First-principles data

When K1 P1 Zn1 (112̄0) (space group P6₃/mmc, hexagonal) (6.1 Å thick film) is calculated with r2SCAN, the E_vac − E_CBM is 2.64 eV. We ran r2SCAN+D3(BJ) on Br2 Mg2 Se1 (space group C2/m, monoclinic) and found that its B0 is 29 GPa. When Rh_{Si} in wurtzite-derived beryllium silicon nitride (on 1 of 8 sublattice sites) is calculated with PBEsol, the ΔE_sub is 7.36 eV. When Mg2 Si1 Sn1 Sr1 (100) (space group I4mm, tetragonal) (6.9 Å thick film) is calculated with r2SCAN, the avg. NN distance rNN is 2.833 Å, the z_max − z_min of the slab's atomic positions is 4.920 Å and the shortest interatomic distance is 2.578 Å. We ran HSE06 on Al5 Co6 Ta1 (010) (space group Cmmm, orthorhombic) (12.2 Å thick film) (remark: doubtful) and found that its work function Φ is 4.69 eV. We ran AM05 on the (100) surface of FePtCu (space group Imm2) (5.4 Å film) and found that its work function Φ is 4.39 eV. When Bi2 Li3 Nd1 (101̄0) (space group P3̄m1, trigonal) (4.0 Å thick film) is calculated with PBEsol+SOC, the work function Φ is 3.27 eV. We ran vdW-DF-C09 on neutral v_{Ga} (next to 1 In and 3 Se) in Ga1 In1 Se1 Te1 (space group R3m, rhombohedral) (32-site supercell) (remark: doubtful: the moment doesn't fit the electron count, so bands are partly filled on this k-mesh) and found that its calculated E_LUMO − E_HOMO is 0.000 eV. When VCr2 (space group I4/mmm) is calculated with HISS, the electronic density of states near the Fermi level (within about 0.2 eV) is 0.387 states/eV per atom and the ⟨vF⟩ is 6.666 10⁵ m/s. When neutral v_{Ge} in Ge2 Te2 Ti1 Zr1 (space group P4mm, tetragonal) (24-atom supercell, elemental reference states) is calculated with SevenNet-0+D3(BJ) (machine-learned potential), the E_form is 1.52 eV. When In1 Mg3 Pd2 (110) (space group P4/mmm, tetragonal) (8.7 Å thick film) is calculated with HISS, the calculated VBM–CBM gap is 0.00 eV. When Hf2 Mo1 N2 Ti1 (010) (space group Amm2, orthorhombic) (11.2 Å thick film) is calculated with r2SCAN, the calculated VBM–CBM gap is 0.00 eV. When In1 Pd2 (001) (space group Pnma, orthorhombic) (4.1 Å thick film) is calculated with HSE12s, the electronic density of states near the Fermi level (within about 0.2 eV) is 0.360 states/eV per atom. When Cd_{Pd} in Pd1 Tl2 (space group I4/mcm, tetragonal) (on 1 of 8 sublattice sites) is calculated with LDA (remark: doubtful: it includes the strain energy of another functional's geometry), the ΔE_sub is 0.83 eV. When Pb_{Sn} (site 2 of 2) in Cu1 Sb3 Sn2 (space group Cc, monoclinic) (on 1 of 12 sublattice sites) is calculated with r2SCAN+SOC (remark: doubtful: it includes the strain energy of another functional's geometry), the ΔE_sub is 0.26 eV. When Sb substituting for Mn in MnSe (space group P4/nmm) (1 in 16) is calculated with rVV10, the electronic density of states near the Fermi level (within about 0.4 eV) is 0.217 states/eV per atom, the spin polarisation near the Fermi level is -36.06 %, the net spin magnetization integrated over the cell is 3.988 Bohr magnetons and the maximum site-projected spin moment is 3.702 Bohr magnetons. When Be1 Si1 Te4 Tl2 (100) (space group I4̄2m, tetragonal) (8.3 Å thick film) is calculated with HISS+SOC, the calculated VBM–CBM gap is 0.87 eV. We ran PBEsol on La6NbO12 (space group R-3) and found that its B0 is 134 GPa. When As_{N} (3-fold site) in hexagonal ditungsten trinitride (on 1 of 24 sublattice sites) is calculated with rVV10, the ΔE_sub is -0.20 eV. We ran PBEsol on neutral v_{C} (site 2 of 2) in C2 N2 Nb3 Ta5 (space group P3m1, trigonal) (48-site supercell) and found that its electronic density of states near the Fermi level (within about 0.4 eV) is 0.430 states/eV per atom. We ran HSE06 on Fe_{Cu} in Cu1 Mg6 Pd2 (space group P3̄m1, trigonal) (on 1 of 4 sublattice sites) and found that its electronic density of states near the Fermi level (within about 0.4 eV) is 0.299 states/eV per atom, its spin polarisation near the Fermi level is -6.03 %, its net spin magnetization integrated over the cell is 3.27 Bohr magnetons and its maximum site-projected spin moment is 3.458 Bohr magnetons. When Mg_{Al} (next to 1 N) in Al3 Ga2 N3 P2 (space group R3m, rhombohedral) (on 1 of 12 sublattice sites) is calculated with r2SCAN, the electronic density of states near the Fermi level (within about 0.4 eV) is 0.085 states/eV per atom. When neutral Znᵢ in Ba3 Si4 Zn4 (space group Immm, orthorhombic) (33-atom supercell, elemental reference states) is calculated with AM05 (remark: doubtful: it includes the strain energy of another functional's geometry), the E_form is 1.26 eV. When Ca1 La4 Mg1 S3 Se3 (space group P2/m, monoclinic) is calculated with r2SCAN, the electronic density of states near the Fermi level (within about 0.4 eV) is 0.368 states/eV per atom and the energy relative to the composition-weighted average of CaMgLa₄S₆ and CaMgLa₄Se₆ in their P2/m forms is 23.39 meV/atom. We ran PBEsol+DMFT on a neutral V vacancy (next to 6 N) in Nb2VCN2 (space group P3m1) (48-atom cell) and found that its maximum long-time d-shell magnetic moment in the paramagnetic phase is 0.720 Bohr magnetons and its maximum instantaneous local moment of a d shell is 1.830 Bohr magnetons. When Cu3 La2 Sn4 Zn1 (space group P4̄m2, tetragonal) is calculated with r2SCAN, the optical reflectivity at a wavelength of 589 nm is 55.71 %, the optical constant n at 589 nm is 3.308, the Im(ñ) at 589 nm is 3.364, the optical constant n at 193 nm is 1.109 and the Im(ñ) at 193 nm is 2.250. We ran r2SCAN on Al1 P3 Si1 (001) (space group Pnma, orthorhombic) (12.1 Å thick film) and found that its avg. NN distance rNN is 2.240 Å, its z_max − z_min of the slab's atomic positions is 10.77 Å and its shortest interatomic distance is 2.108 Å. We ran LDA on P_{O} in rock-salt zinc oxide (space group Fm3̄m, cubic) (on 1 of 27 sublattice sites) (remark: doubtful: it includes the strain energy of another functional's geometry) and found that its ΔE_sub is 5.90 eV. We ran PBEsol on M'-LuTaO4 (space group P2/c) and found that its E_f is -3.32 eV atom⁻¹. We ran HSE06 on a neutral Ta vacancy in TaAl (space group P63/mmc) (36-atom cell, Ta-rich) (remark: doubtful: it includes the strain energy of another functional's geometry) and found that its E_form is 3.88 eV. We ran MS-B86bl on Nb1 Ru2 V1 (110) (space group P4/mmm, tetragonal) (6.2 Å thick film) and found that its electronic density of states near the Fermi level (within about 0.2 eV) is 0.935 states/eV per atom. We ran MACE-MPA-0+D3(BJ) (machine-learned potential) on Bi substituting for Se (site 4 of 4) in InGaSe2 (space group P3m1) (1 in 16) and found that its ΔE_sub is 1.65 eV.